Simulation summary

## monoclinic HfO₂(010) between platinum(111) electrodes, Pt atom (bonded to 1 O at 2.00 Å and 9 Pt at 2.70 to 2.96 Å; bonded to the added O; in the electrode's outer plane) at interstitial O (1.9 Å into the monoclinic HfO2(010) from the electrode's outer plane) in a stack
r²SCAN ΔSCF results
remark: atoms' shifts narrowly missed their lab check; one small model of the interface
core-level Pt 4f binding-energy shift (relative to the mean line inside the electrode without the defect): 0.49 eV